Computed values

Li2Mg2CO in R3m by GGA-PBEsol -> B_0 78 GPa
HfGe2SiO8 in C2/m by DFT-LDA -> lowest ω_opt(Γ) (< 0 if imaginary) -41.99 cm^-1
Zr2SiGe in Pmmm by PET-MAD-S 1.6 (machine-learned potential) -> volume per atom 18.7 Å3/atom
AlB4P5 in R3m by PET-MAD-S 1.6 (machine-learned potential) -> lowest ω_opt(Γ) (< 0 if imaginary) 100.1 cm^-1
ordered W0.5Mo0.5O3 in I4/mmm, at 2.5 GPa by DFT-LDA -> calculated band-gap energy 0.18 eV
Y3Sc2InN6 in P2/m, +0.75% uniaxial deformation along [100] by GGA-PBE -> volume per atom 13.5 Å3/atom
molybdenum monocarbide in P63mc by r²SCAN -> near-Fermi-level density of states (DOS, window half-width ≈ 0.2 eV) 0.388 states/eV per atom
Pb3Mg2S3Se2 in R3m by GGA-PBE -> calculated density 6.285 g/cm3, average nearest-neighbor distance 2.853 Å, lattice parameter a 4.068 Å, c-axis lattice parameter 51.11 Å, average distance from the Mg site to its 6 nearest neighbors 2.752 Å
Zr3Ti3In2C2 in Pmmm by LAK -> near-Fermi-level density of states (DOS, window half-width ≈ 0.2 eV) 0.672 states/eV per atom
ordered Sn0.75Ge0.25O in Cm by r²SCAN (remark: doubtful) -> hole effective mass m_h* harmonically averaged over directions 1.606 m_0
ordered In0.5Ga0.5P0.5As0.5 in P3m1, -3% uniaxial deformation along [0001] by GGA-PBEsol -> E_strained − E_unstrained 9.121 meV per atom, uniaxial stress (tension positive) -3.985 GPa
Zn3InAlO6 in R3m, -1% biaxial strain in the (0001) plane by PET-OMat-S (machine-learned potential) -> volume per atom 11.8 Å3/atom
Ge2SiC in P3m1 by GGA-PBE (remark: doubtful) -> near-Fermi-level density of states (DOS, window half-width ≈ 0.2 eV) 0.139 states/eV per atom
Ca2NI in R-3m by SevenNet-0 (machine-learned potential) -> lowest ω_opt(Γ) (< 0 if imaginary) 76.55 cm^-1
Co3Nb2O8 in C2/c by PBE+U -> lattice parameter a 9.044 Å, b lattice parameter 8.490 Å, c-axis lattice parameter 9.677 Å, lattice angle β of the conventional cell 116.0 deg
ordered Hf0.5Zr0.5Cl4 in P-1, (100) biaxial strain, ε = -3.6% by r²SCAN -> calculated band-gap energy 3.85 eV